DFT results

Q: What does r2SCAN+rVV10//rev-vdW-DF2 give for the reaction MoCp(CO)2(NO)* → Mo(cyclo[CCHCHCHCH])(CO)2(NO)* + H* on Mo(110) precovered with 9.1 CO per nm² (1.75 nm² cell) (remark: the same calculation in rev-vdW-DF2 missed its lab check on clean surfaces' barriers; the barrier may be too high, as the path starts above the reactants' lowest state; the layer rearranges into a higher form than its reference, and a lower one may exist)?
A: The transition-state energy relative to that on the clean surface, both referenced to the gas phase is 1.81 eV.

Q: What does r2SCAN+rVV10 give for the reaction N-H* + InMe3 → N-InMe2* + CH4 (first ligand exchange) on amorphous Si3N4 with 4.3 NH2 and 4.3 NH per nm² (1.16 nm² cell) (remark: not checked against measurements; its edge-sharing tetrahedra may be unusually reactive; one patch of a glass that a learned potential made)?
A: The reaction energy after byproduct desorption, relative to the separated reactants is -1.52 eV, the reaction energy from isolated reactants to adsorbed products (before desorption) is -1.74 eV and the volatile by-product desorption energy is 0.22 eV.

Task: estimate the hybrid DFT (HSE06) result for interstitial N near the a-Al$_{2}$O$_{3}$/a-InGaZnO$_{4}$ interface (1.1 Å into the amorphous InGaZnO4 from interface 1, bonded to 1 Ga + 2 O at charge +3, bonded to 1 Al + 1 Ga + 1 O + 1 Zn at charge -1) (remark: one site in one model).
Answer: net magnetic moment (spin only) in charge state +3 0.00 μB, N–O bond length, the shortest bond of the N atom, in charge state +3 1.198 Å and IAO charge of the N atom, charge state +3 0.39 e

Task: estimate the hybrid DFT (HSE06) result for Pt$_\text{Ga}$ in ordered Ga$_{0.125}$Al$_{0.875}$N [No. 8] (an ordered alloy).
Answer: nearest-neighbour Pt–N distance, charge state -1 2.08 Å, platinum displacement from the lattice site in the -1 charge state 0.20 Å, nearest-neighbour Pt–N distance, charge state -2 2.05 Å, platinum displacement from the lattice site in the -2 charge state 0.44 Å, nearest-neighbour Pt–N distance, charge state -3 2.09 Å and platinum displacement from the lattice site in the -3 charge state 0.56 Å

Q: What does TASK give for germanium on the gallium site with added hydrogen near the interface of a-HfO$_{2}$ on a-InGaZnO$_{4}$ (2.9 Å into the amorphous InGaZnO4 from interface 1) (remark: one site in one model; shallow levels aren't counted; includes a wider rearrangement of the stack)?
A: The stable charge state q at E$_{F}$ = E$_{V}$ (amorphous InGaZnO$_{4}$) is 2 e and the most stable charge state when E$_{F}$ lies at the CBM of a-InGaZnO$_{4}$ is 0.00 e.

Q: What does rev-vdW-DF2 give for the band of the symmetric Si-C stretch of CH3 bonded to Si (one mode per cell) at the reacting site before the step O-SiMe3* + ZnEt2 → O-ZnEt* + SiMe3Et (earlier: SiMe3(NMe2) binds at O-H and loses NMe2 as HNMe2) on α-Al$_{2}$O$_{3}$(0001) (hydroxylated, bridging OH: 15.3 nm⁻²) (1.4 nm² cell) (remark: such values missed their lab check in r2SCAN+rVV10)?
A: The ν̃_harm is 616 cm⁻¹.

Task: estimate the PBE0-D3(BJ)//ωB97X-D3(BJ) result for the gas-phase dissociative electron attachment e⁻ + Cu(nacnac)(OH2) → Cu(OH2)⁻ (as loosely held pieces) + nacnac (nacnac: N,N'-dimethyl-2,4-pentanediiminato) (remark: not checked against measurements).
Answer: thermochemical threshold at 0 K 2.17 eV

Q: What does r2SCAN+rVV10 give for the etch step COF2(g) → COF (on 1 As) + F (on 1 In) (COF2 breaking its C-F bond) on clean InAs(110) (1.57 nm² cell) (remark: not checked against measurements; a higher saddle may lie on the way; the path starts from an adduct; the saddle covers only a later part of the step)?
A: The intrinsic activation energy (relative to the adsorbed reactant) is 0.59 eV, the E$_{TS}$ relative to the separated reactants is 0.09 eV and the effective activation energy E$_{a}$,eff (largest uphill climb from any state to a later one) is 0.59 eV.

Task: estimate the r2SCAN+rVV10 result for amorphous Si$_{2}$N$_{2}$O with NH$_{2}$ (1.7 nm⁻²), OH (3.4 nm⁻²) and NH (3.4 nm⁻²), after adsorption of HCl at 3.4 nm⁻² (1.18 nm² cell) (remark: a rebuilt layer, which a real surface needn't reach; from a provisional projection; one patch of a glass that a learned potential made; the starting surface has a lower form).
Answer: mean ICOHP of the intact back bonds to N, O before the modification (surface Si bonded to 2 Cl of the added atoms) -8.08 eV and mean ICOHP of the intact back bonds to N, O after the modification (surface Si bonded to 2 Cl of the added atoms) -8.39 eV

Task: estimate the PBEsol on HSE06 geometries result for the Li$_\text{Ga}$-Si$_\text{Ga}$ associate in α-gallium(III) nitride (charge +1, spin 1, about C1 symmetry, nucleus: N with 3 Ga at 1.90 to 1.92 Å and 1 Li at 1.93 Å, 3.37 Å from the atom with the most spin).
Answer: ¹⁴N isotropic hyperfine coupling constant 3.02 MHz, ¹⁴N anisotropic hyperfine constant b (A∥ = a + 2b) 2.83 MHz, ¹⁴N nuclear quadrupole coupling constant -1.21 MHz and integrated spin magnetization in the atom's Voronoi volume 0.138 electrons

Q: What does rev-vdW-DF2 on r2SCAN+rVV10 geometries give for the reaction Si-CH3 + CH3OH → Si-OCH3 + CH4 of one molecule with one Si-CH3 bond in amorphous SiC:H with a hydrogen content of 42 at.% (simulation cell Si$_{40}$C$_{44}$H$_{60}$) (lowest found in a search over such bonds) (remark: the same calculation in r2SCAN+rVV10 missed its lab check on reaction energies; the glass is a bond-switching model)?
A: The reaction energy (relative to the gas-phase molecule and pristine glass, by-product in the gas phase, negative if exothermic) is -1.39 eV.

Q: What does r2SCAN on HSE06 geometries give for the Ti$_\text{Si}$-H$_\text{i}$ associate in 4H-silicon carbide (4H polytype, charge 0, spin 1/2, on the quasi-cubic site of Si, about Cs symmetry, nucleus: Ti with 1 H at 1.78 Å and 5 C at 1.98 to 2.55 Å, part of the defect and with the most spin) (remark: transition-metal guests' couplings missed their lab check; this charge is never the stable one; the orbital term is left out, and may be large; in a test radical the isotropic part was over 25% off the all-electron value)?
A: The ⁴⁷Ti anisotropic hyperfine coupling b (A∥ = a + 2b) is 11.0 MHz.